First-principles data

Mn<sub>3</sub>NiMg<sub>4</sub>O<sub>8</sub> in R-3m by r2SCAN+U => highest magnetic moment on any atom 4.23 μB, J<sub>s</sub> 0.00 T, energy of the lowest non-ferromagnetic order relative to the ferromagnetic state -21 meV per magnetic atom
CoCuO<sub>2</sub> in P-1 by r2SCAN+U => density 5.15 g/cm3, energy above the lowest-energy combination of other phases 207 meV atom⁻¹
VCo3Pd2 in C2/m, double counting: fixed, bands: pbesol, kelvin: 600 by PBEsol+DMFT at 600 K with a fixed double counting, paramagnetic => band gap of the paramagnetic state from DMFT 0.0 eV, DMFT mass enhancement 2.12, Sommerfeld parameter γ per f.u. in dynamical mean-field theory (DMFT) 59.9 mJ/(mol K²), largest long-time local moment (z component, paramagnetic DMFT) 0.84 μB, highest DMFT-calculated instantaneous local moment along the quantization axis 2.01 μB
Fe2Ni2PdAs4 in C2/m by r2SCAN+rVV10 => V/N 15.1 Å^3/atom
Fe<sub>5</sub>YO<sub>8</sub> in F-43m by r2SCAN => highest magnetic moment on any atom 3.69 μB, J<sub>s</sub> 0.97 T, Fermi-level spin polarization magnitude 22 %, energy of the lowest non-ferromagnetic order relative to the ferromagnetic state -74 meV per magnetic atom
Ti<sub>3</sub>Te<sub>7</sub> in P-3 by r2SCAN+rVV10 => V/N 27.9 Å^3/atom
SnMnCs<sub>2</sub>Cl<sub>6</sub> in Fm-3m by HSE06 => magnetization M 0.00 μB/atom
AuAsO3 in Pnna by r2SCAN => density 5.31 g/cm3, energy above the lowest-energy combination of other phases 128 meV atom⁻¹, cohesive energy 3.72 eV/atom